DFT results

compound & space group & functional & shear elastic modulus [GPa] & E-modulus [GPa] & measured \\
\hline
zinc-blende ZnS & F-43m & r²SCAN & 36 & 93 & shear modulus = 33 GPa (cubic, 293 K, polycrystal average from single-crystal data), Young's modulus = 75 GPa (zincblende) \\